Calculated properties

With DFT (r2SCAN), we obtain for AuCu2GaTe4 (Fmm2) an electronic DOS in a window of about ±0.4 eV centered on the Fermi energy of 0.519 states/eV per atom.
Measurements on MnPd (CuAuI type, P4/mmm) find an ordered moment of 4.4 μB (for Mn, 298 K, neutron diffraction). With optB86b-vdW, we obtain for tetragonal intermetallic MnPd (P4/mmm, #123) an electronic DOS in a window of about ±0.4 eV centered on the Fermi energy of 0.531 states/eV per atom and a largest atomic spin magnetic moment of 3.653 μ_B.
With SG4, we obtain for monoclinic Ni₇CoSi₂Ge₂ (Pm, #6) (+2% biaxial strain parallel to (010)) an electronic DOS in a window of about ±0.4 eV centered on the Fermi energy of 0.447 states/eV per atom.
With DFT (r2SCAN), we obtain for Ag5Cu2Au (Amm2) an electronic DOS in a window of about ±0.4 eV centered on the Fermi energy of 0.258 states/eV per atom and a relative energy vs. Pmm2 ordering of 20.58 meV atom⁻¹.
Calculations on orthorhombic ordered YAs₀.₂₅P₀.₅Sb₀.₂₅ (Cmmm, #65) with DFT (PBEsol) yield an electronic DOS in a window of about ±0.4 eV centered on the Fermi energy of 0.138 states/eV per atom.
Calculations on tetragonal tin cadmium sulfide (Sn₂CdS₃) (I4/mmm, #139) (I4mm site ordering) with hybrid DFT (HSE06) yield an electronic DOS in a window of about ±0.4 eV centered on the Fermi energy of 0.035 states/eV per atom.
Calculations on monoclinic intermetallic Nb₂V₂Pt (Pm, #6) (Pm ordering, 52% unlike pairs) with revTPSS yield an electronic DOS in a window of about ±0.4 eV centered on the Fermi energy of 1.116 states/eV per atom.
Calculations on monoclinic manganese aluminum oxide (Mn₇Al₂O₆) (C2/m, #12) with hybrid DFT (HSE06) yield an electronic DOS in a window of about ±0.4 eV centered on the Fermi energy of 0.155 states/eV per atom, a degree of spin polarisation around E_F of 47.69 % and a largest atomic spin magnetic moment of 4.266 μ_B.
With hybrid DFT (HSE06), we obtain for orthorhombic iron germanide (Fe₅Ge₂) (Ibam, #72) (-1% biaxial strain parallel to (001)) an electronic DOS in a window of about ±0.4 eV centered on the Fermi energy of 0.366 states/eV per atom, a degree of spin polarisation around E_F of -35.26 % and a largest atomic spin magnetic moment of 2.909 μ_B.
With MS-PBEl, we obtain for trigonal MoNbSi₂C₄ (P3m1, #156) an electronic DOS in a window of about ±0.4 eV centered on the Fermi energy of 0.398 states/eV per atom.
With BEEF-vdW, we obtain for Ni3Sn2In (Cmcm) an electronic DOS in a window of about ±0.4 eV centered on the Fermi energy of 0.547 states/eV per atom.
With DFT (PBEsol), we obtain for trigonal TlMgO₆Br (P3̄1c, #163) an electronic DOS in a window of about ±0.4 eV centered on the Fermi energy of 0.371 states/eV per atom and a relative energy vs. P312 ordering of -17.72 meV atom⁻¹.